First-principles data

amorphous multicomponent oxide with In, Ga and Zn cations in a mole ratio of 3:2:1, Ga atom (bonded to 5 O at 1.87 to 2.01 Å), defect-free, melt-quenched sample 5 by r²SCAN with semicore states (remark: such values missed their lab check; a learned potential made the glass) => NQCC C_Q for Ga-71 -12.3 MHz
amorphous Ga-Zn-O with Ga:Zn = 2:1, Ga atom (bonded to 4 O at 1.81 to 1.87 Å) (the highest in coupling of 4 such), defect-free, melt-quenched sample 6 by LAK on r²SCAN geometries (remark: such values missed their lab check; a learned potential made the glass) => NQCC C_Q for Ga-71 -13.1 MHz
amorphous In-Ga-O with In:Ga = 1:2, Ga atom (bonded to 5 O; 3.41 Å from the defect) at an O vacancy with two H 3.5 and 4.1 Å away (charge 0; as two H on metals; the missing O was bonded to 1 In and 2 Ga; the metals nearest to the vacant site are Ga at 2.0 Å, In at 2.0 Å, Ga at 2.3 Å, In at 3.0 Å and In at 3.5 Å) by HSE06 on r²SCAN geometries (remark: such values missed their lab check; a learned potential made the glass) => NQCC C_Q for Ga-71 -15.5 MHz
glassy Ga2O3, Ga atom (bonded to 4 O; 3.77 Å from the defect) at an O vacancy (charge +2; the missing O was bonded to 2 Ga; nearest metals Ga at 2.5 Å, Ga at 2.9 Å, Ga at 3.2 Å, Ga at 3.4 Å and Ga at 3.6 Å) by r2SCAN meta-GGA (remark: such values missed their lab check; a learned potential made the glass; includes a lasting rearrangement of the glass) => NQCC C_Q for Ga-71 -17.9 MHz, EFG asymmetry parameter η 0.25
amorphous Ga-Zn-O with Ga:Zn = 5:1, Ga atom (bonded to 4 O; 3.51 Å from the defect) at an O vacancy (charge 0; the missing O was bonded to 3 Ga; nearest metals Ga at 1.4 Å, Ga at 1.6 Å, Ga at 2.0 Å, Ga at 2.8 Å and Zn at 3.1 Å) by HSE06 on r²SCAN geometries (remark: such values missed their lab check; a learned potential made the glass) => NQCC C_Q for Ga-71 18.1 MHz
amorphous In-Ga-Zn oxide (In:Ga:Zn = 1:2:1), Ga atom (bonded to 4 O; 2.52 Å from the defect) at interstitial H (charge +1; as a hydroxyl; nearest metals Ga at 2.5 Å, Ga at 2.5 Å, Zn at 2.9 Å, In at 3.0 Å and In at 3.9 Å) by HSE06 on r²SCAN geometries (remark: such values missed their lab check; a learned potential made the glass) => NQCC C_Q for Ga-71 21.9 MHz
amorphous multicomponent oxide with In, Ga and Zn cations in a mole ratio of 1:1:2, Ga atom (bonded to 4 O; 3.08 Å from the defect) at interstitial H (charge +1; as a hydroxyl; nearest metals In at 2.7 Å, In at 2.8 Å, Zn at 2.9 Å, Zn at 2.9 Å and Ga at 3.1 Å) by r2SCAN meta-GGA (remark: such values missed their lab check; a learned potential made the glass) => NQCC C_Q for Ga-71 -12.5 MHz, EFG asymmetry parameter η 0.71
amorphous Ga-Zn oxide (Ga:Zn = 1:1), Ga atom (bonded to 5 O; 3.97 Å from the defect) at an O vacancy holding two H (charge 0; as two H on metals; the missing O was bonded to 1 Ga and 2 Zn; nearest metals Ga at 1.8 Å, Zn at 2.0 Å, Zn at 2.1 Å, Zn at 2.8 Å and Zn at 3.7 Å) by LAK on r²SCAN geometries (remark: such values missed their lab check; a learned potential made the glass) => NQCC C_Q for Ga-71 -27.0 MHz